Compound & Space group & Case & lab value & Method & Remark & CBM effective mass [m_0] \\
\hline
TaVO$_{5}$ & P2/m & +3% biaxial strain parallel to (001) & - & GLLB-SC & doubtful & 1.71 \\
cubic indium phosphide & F$\bar{4}$3m & - & electron mass 0.077 m_e (at Γ) & r2SCAN meta-GGA & - & 0.07 \\